Simulation summary

compound & space group & case & functional & remark & result \\
\hline
cyclo[C(CH3)(SiCl3)CHCHCHCH] adsorbed on Si-terminated PtSi(011) (axes b < a < c) & - & - & r²SCAN+rVV10//rev-vdW-DF2 & the same calculation in rev-vdW-DF2 missed its lab check on binding energies & harmonic free energy of adsorption at 10 Pa (200 °C) -0.69 eV; harmonic free energy of adsorption at 10 Pa (300 °C) -0.38 eV; harmonic free energy of adsorption at 10 Pa (400 °C) -0.07 eV \\
wurtzite GaN with 25% In on the cation sublattice & - & stress-free, one quasi-random Ga36In12N48 cell, uniform polarization reversal through the layered hexagonal structure & HSE06 on r²SCAN+rVV10 geometries & - & calculated band gap (at the transition state) 2.09 eV \\
wz-ZnO alloyed with S at an anion fraction of 2.08% & - & stress-free, Zn48O47S cell & HSE06 & this method missed its lab check & calculated band gap (counting any defect levels) 2.42 eV \\
8-formula-unit cell of α-PbO2-phase TiO2 containing 1 Sc and 1 P in place of Ti atoms & - & lowest arrangement found, stress-free & PBEsol & the same calculation in r2SCAN+rVV10 missed its lab check; the α-PbO2-type cell is partly reconstructed; these methods wrongly put other TiO2 phases below rutile; the α-PbO2-type cell's phonons weren't tested & energy relative to the rutile phase -45.8 meV per formula unit \\
nonpolar o-phase (Pbcn) HfO2 (100) film with 5 layers of metal ions and vacuum on both sides & - & indexed on a 4.9 × 5.7 × 5.2 Å cell, bare & HSE06 on r²SCAN+rVV10 geometries & not checked against measurements; the k-mesh can miss a band edge & ionisation energy (mean of both faces) 8.45 eV; electron affinity (mean of both faces) 2.94 eV; calculated band gap (counting any surface states) 5.51 eV \\
pristine (-111) facet of m-ZrO2 & - & O atom (in HO2; bonded to O, and to 2 Zr of the surface) of reacted H2O2 (split into HO2 (on Zr) and H (on O)), coverage 0.75 per nm² & PBEsol ΔSCF on r²SCAN+rVV10 geometries & its lab check passed, but had no case like this; other products may be lower; less sure, as electrons probably drifted into a level that the hole pulls down & core-level O 1s binding energy (from the vacuum level of the adsorbate-free surface, calibrated to one measured line) 537.28 eV; core-level O 1s binding-energy shift (relative to the substrate's own line) 1.94 eV \\
F-decorated MoS2 single layer, 5.7 F adatoms per nm² & - & reaction HF(g) → F(surface) + 1/2 H2(g), 1.40 nm² cell & HSE06//r²SCAN+rVV10 & not checked against measurements; a rebuilt layer, which a real surface needn't reach & mean reaction energy (from zero up to this coverage) 1.30 eV \\
niobium arsenide & I4_1md & substrate-free layer, 1.77 nm thick, parallel to the (001) plane, 12 atomic layers, unlike faces with the top one Nb-terminated & r2SCAN & not checked against measurements; magnetic here, unlike the bulk, perhaps spuriously & excess energy over the bulk crystal (0 K) 0.246 eV/atom; excess energy per nominal surface area (0 K) 1.97 J/m² \\
elementary step cyclo[C(CHCH)CH(O)CHCHCHCH]* + O* -> cyclo[C(CHC)CH(O)CHCHCHCH]* + OH* on the Ru(10-11) surface & - & - & optB88-vdW//rev-vdW-DF2 & not checked against measurements & reaction energy (each species adsorbed separately) 0.20 eV \\
amorphous phase of In-Ga-Zn-O with 1:3:2 cation stoichiometry & - & Zn atom (bonded to 4 O at 1.89 to 2.06 Å), defect-free, quenched sample 2 & r2SCAN & such values missed their lab check; a learned potential made the glass & quadrupole coupling C_Q of ⁶⁷Zn -19.7 MHz; field-gradient asymmetry η 0.15 \\
gas-phase reaction Li(OMe) → LiH + HCHO & - & - & PBE0-D3(BJ) & - & magnitude of the transition state's imaginary frequency 275 cm-1; C-H distance in the transition state (breaking bond) 2.869 Å; Li-O distance in the transition state (breaking bond) 1.901 Å; Li-H distance in the transition state (forming bond) 1.642 Å \\
amorphous InGaZnO4 (a-InGaZnO4) & - & O atom (bonded to 1 In, 1 Ga and 2 Zn; 2.90 Å from the defect) at an O vacancy holding one H (charge -1; as H on metal; the missing O was bonded to 1 Ga and 2 Zn; nearest metals Ga at 1.7 Å, Zn at 1.9 Å, Zn at 2.1 Å, Ga at 3.2 Å and Ga at 3.6 Å) & HSE06 on r²SCAN geometries & such values missed their lab check; a learned potential made the glass; it may ionize in a larger cell; metals trap two of the electrons, and in HSE06 such forms are almost never as stable as charge +1 & quadrupole coupling C_Q of ¹⁷O -2.81 MHz \\
near-interface Ga dangling bond backed by three As, HfO2 on GaAs(110) & - & 0.9 Å into the GaAs from interface 1, the upper (110) face of GaAs against HfO2 & HSE06 & one site in one model; this method failed its lab check on Si and SiC & vertical level above valence band of GaAs (charge +1 to 0) 1.57 eV; relaxation energy after the vertical transition (charge +1 to 0) 0.54 eV; vertical level above valence band of GaAs (charge 0 to +1) 0.34 eV; relaxation energy after the vertical transition (charge 0 to +1) 0.69 eV; mass-weighted displacement ΔQ between the charge states (+1/0) 5.4 amu^½ Å \\
the reaction CH3C(O)CHC(O)CH2O* → CH3C(O)CHC(CH2)O* + O* on Cu(111) & - & - & rev-vdW-DF2 & - & C-O distance in the transition state (breaking bond) 2.26 Å; magnitude of the transition state's imaginary frequency (rigid slab) 181 cm-1; net Bader charge on the adsorbate in the transition state -1.70 e; zero-point correction to the forward barrier -0.09 eV \\
slab of orthorhombic Hf0.5Zr0.5O2 between the (001) faces of two tungsten electrodes & - & mean line of the regular W atoms inside the electrode in a stack & LAK ΔSCF on r²SCAN geometries & one small model of the interface & core-level W 4f7/2 binding energy (from the Fermi level, calibrated to one measured line) 31.01 eV \\
amorphous Ta2O5 with 4.7 OH per nm² & - & reaction Ru(PhEt)(Et-chd) → RuC8H12* + C8H10* (Ru(PhEt)(Et-chd) = (1-ethyl-1,4-cyclohexadiene)(ethylbenzene)ruthenium), 1.27 nm² cell & r²SCAN+rVV10 & this method missed its lab check on barriers; a lower path may exist; crowded by its periodic images; one patch of a glass that a learned potential made; the saddle may be that of another motion; the slab has a lower form & activation barrier (from the adsorbed state) 1.76 eV; transition-state energy (relative to the separated reactants) 0.28 eV \\